Computed values

Compound & Case & Method & Remark & Removal energy at the easiest site found, with any ligands taken from the surface [eV] \\
\hline
slab of Si$_{0.5}$Ge$_{0.5}$(100)-(2×1) with each dimer atom's dangling bond saturated by one H and a further 13.1 O atoms adsorbed per nm² & removal of one surface atom as GeH(g), 1.23 nm² supercell & rev-vdW-DF2//r2SCAN+rVV10 & not checked against measurements; a rebuilt layer, which a real surface needn't reach; an upper bound; one random arrangement of the alloy & 2.93 \\
HCl-modified GaN(0001) (7.6 HCl adsorbed per nm², top Ga initially 75% NH$_2$-capped and 25% NH$_3$-capped) & removal of one surface atom as GaCl3(g), 1.05 nm² supercell & RPBE//r2SCAN+rVV10 & not checked against measurements; a rebuilt layer, which a real surface needn't reach; an upper bound; the polar slab has an unscreened field & 1.09 \\
H-passivated Ge(110) slab, one H per top Ge atom, with 1.5 H per square nanometre adsorbed on it & removal of one surface atom as GeH4(g), 1.36 nm² supercell & r2SCAN+rVV10 & not checked against measurements; a rebuilt layer, which a real surface needn't reach; an upper bound & 2.24 \\
rearranged, otherwise clean β-Si$_3$N$_4$(0001) slab with HF adsorbed at an areal density of 9.3 nm⁻² & removal of one surface atom as NH3(g), 1.50 nm² supercell & RPBE//r2SCAN+rVV10 & not checked against measurements; a rebuilt layer, which a real surface needn't reach; an upper bound & 0.02 \\
H-passivated 4H-SiC(0001), one H per surface Si, after H→Br exchange of 9.2 atoms per nm² & removal of one surface atom as SiBr(g), 0.98 nm² supercell & RPBE//r2SCAN+rVV10 & not checked against measurements; a rebuilt layer, which a real surface needn't reach; an upper bound; on the hexagonally stacked one of this polytype's two terraces & 5.05 \\